crystal, theory, remark, static k value (at 0 K)
anatase-type SnO₂, LDA, the same calculation in r2SCAN+rVV10 missed its lab check, 9.3